Simulation summary

With DD-r²SCAN, we obtain for O in an interstitial position (Oᵢ) in germanium (in the lowest form on its migration path) (remark: the same calculation in r2SCAN missed its lab check) a relaxation volume ΔV_rel of the 0 charge state of 13.7 Å^3.

Calculations on Mg replacing In neighboring Ge replacing In (MgIn–GeIn) in bixbyite indium sesquioxide (charge 0, on the In site with 6 O at 2.18 Å and the In site with 6 O at 2.13 to 2.23 Å) with r2SCAN yield a Q_O (Bader, single atom at r = 1.3 Å from the defect centre) of -1.33 e, a Q_O (Bader, single atom at r = 1.4 Å from the defect centre) of -1.32 e, a Q_O (Bader, single atom at r = 2.5 Å from the defect centre) of -1.29 e, an average partial charge from Bader analysis of 3 oxygen atoms 2.7 Å away from the defect center of -1.32 e, an average partial charge from Bader analysis of 2 indium atoms 2.8 Å away from the defect center of 1.93 e and a Q_O (Bader, single atom at r = 3.1 Å from the defect centre) of -1.34 e.

With B2GP-PLYP-D3(BJ)//ωB97X-D3(BJ), we obtain for the ion-pair process e⁻ + SeCl(NiPr₂)(g) → SeCl⁻(g) + NiPr₂⁺(g, rearranged) + e⁻ (remark: not checked against measurements) a thermodynamic threshold energy at 0 K of 4.59 eV.

Calculations on MgZnO2 (Pmc21) with Al on 12.5% of the Zn sites (2.6×10²¹ cm⁻³) (ordered alloy, periodic array of neutral dopants, at the undoped r2SCAN lattice) with r2SCAN (remark: the same calculation in HSE06 missed its lab check) yield a spin-orbit correction to the optical effective mass m*_opt in a rigid-band model of the pristine host at equal electron density of 0.0 %.

With HSE06 ΔSCF on r²SCAN+rVV10 geometries, we obtain for a Cl atom (in Cl4Hf; bonded to Hf; Cl-Hf 2.34 Å; one of 2 alike) of reacted HfCl4 (turned into Cl4H2HfS (with H2S from the slab, on S and Zn)) on zinc-blende ZnS(110) with a monolayer of H₂S (one per top-layer Zn) that is one-third dissociated to SH and H (coverage 0.82 per nm²) (remark: not checked against measurements; the surface is metastable, as it has a lower form; other products may be lower) a Cl 2p3/2 binding energy minus that of Cl bonded to Hf in gaseous HfCl₄ of -2.54 eV.

With HSE06 on r²SCAN geometries, we obtain for an O atom (bonded to 2 Ga and 1 Zn; 3.88 Å from the defect) at interstitial H (charge +1; as a hydroxyl; nearest metals Ga at 2.3 Å, Zn at 2.5 Å, Zn at 2.5 Å, Ga at 2.9 Å and Ga at 3.1 Å) in amorphous gallium-zinc oxide (2:1 Ga:Zn) (remark: such values missed their lab check; a learned potential made the glass) a C_Q(¹⁷O) of 5.19 MHz.

Calculations on H in an interstitial position neighboring O replacing P (Hᵢ–O_P) in indium monophosphide (charge +1, spin 1/2, about C3v symmetry, nucleus: P with 4 In at 2.55 to 2.56 Å, 8.11 Å from the atom with the most spin, mean of 3 alike) with PBEsol on HSE06 geometries (remark: this charge is never the stable one; the isotropic part lacks core polarization; in a test radical the isotropic part was over 25% off the all-electron value) yield an isotropic hfcc a(³¹P) of 29.6 MHz and an axial hyperfine parameter b of phosphorus-31 (with A∥ = a + 2b) of 4.93 MHz.

With DD-PBE0 on HSE06 geometries, we obtain for S replacing C (SC) in 4H-carborundum (space group P6₃mc) (4H polytype, charge +1, spin 1/2, on the hexagonal site of C, about Cs symmetry) a total net spin on carbon atoms of 0.27 electrons, a total net spin on sulfur atoms of 0.02 electrons and a total net spin on silicon atoms of 0.71 electrons.

Calculations on Ta replacing Sc (TaSc) in cubic scandium(III) oxide (on the 24d site with 6 O neighbours at a mean 2.12 Å) with r2SCAN yield a net atomic charge of Ta from Bader analysis, defect charge state +2 of 3.01 e, a net atomic charge of Ta from Bader analysis, defect charge state +1 of 2.66 e, a net atomic charge of Ta from Bader analysis, defect charge state 0 of 2.23 e, a net atomic charge of Ta from Bader analysis, defect charge state -1 of 1.82 e and a net atomic charge of Ta from Bader analysis, defect charge state -3 of 1.27 e.

Calculations on sulfur at the (213̄1) twin interface in hexagonal close-packed ruthenium (interstitial, 1.07 solute atoms per nm²) with r²SCAN + Landauer transport (remark: this method missed its lab check on pure metals' clean boundaries; may not be converged) yield an increase in resistance-area product over the clean boundary of -0.010 fΩ m², a RA of 0.758 fΩ m², a 1 − T̄ (T̄ = mean electron transmission probability) of 53.5 % and a ballistic Landauer conductance per unit area of 0.7059 ×10¹⁵ S/m².

Calculations on a surface Y atom (bonded to 5 O, and to Cl of the adsorbate; 1.1 Å below the adsorbate-free surface's top heavy atom; Y-O 2.17 to 2.31 Å, Y-adsorbate Cl 2.74 Å; one of 4 alike) beside reacted HfCl4 (split into Cl3Hf (on O and Y) and Cl (on Y)) on bare bixbyite Y2O3(111) (coverage 0.52 per nm²) with PBEsol ΔSCF on r²SCAN+rVV10 geometries (remark: its lab check passed, but had no case like this; its calibration, in a metal, may not carry over; other products may be lower; less sure for a transition metal in a compound) yield an Y 3d5/2 core ionization energy (relative to the vacuum level of the surface with no adsorbate, calibrated using one experimental peak) of 160.74 eV.

With DD-r²SCAN, we obtain for F on N's site next to Sc on Ga's site in wurtzite GaN (space group P63mc) (net spin 0 μB at charge +2 and 1 μB at charge +1) (remark: one charge is never the lowest (negative U); such values missed their lab check) a reorganization energy in charge state +2, from the optimized geometry of charge state +1 of 1.55 eV.

Calculations on one Zn atom on free-standing monolayer 1H-MoS2 with O in place of both S atoms of one column (where it lands) with r²SCAN+rVV10 (remark: this method missed its lab check) yield a perpendicular distance from the mid-plane of the sheet of 3.51 Å.

With rev-vdW-DF2//r²SCAN+rVV10, we obtain for the etch step (*O)SiF3 + *Si-F → *O-*Si + SiF4(g) (SiF4 leaving, with a neighbour's F; once the site has reacted with 1 HF) on α-quartz SiO₂(0001) with a surface F density of 9.7 nm⁻² (1.44 nm² cell) (remark: r2SCAN+rVV10 missed its lab check on desorption; a better way to the gas may need less) an E_des of the gaseous product of 0.34 eV.

Calculations on palladium monosilicide (space group Pnma) (MnP-type structure, axes b < a < c, in shear on (001) along [010], other stresses relaxed) with RPBE (remark: the same calculation in r2SCAN missed its lab check; in r2SCAN an instability sets in before the peak) yield a theoretical shear strength at the first true-stress peak of 7.43 GPa.

With r2SCAN, we obtain for O migration by the interstitial mechanism in TaB2 (space group P6/mmm) (at the highest saddle for diffusion within the (001) plane, O next to 2 B) (remark: the real crystal is probably full of vacancies, unlike this ideal one) a Bader charge on O of -1.53 e and an O Bader volume of 8.0 Å^3.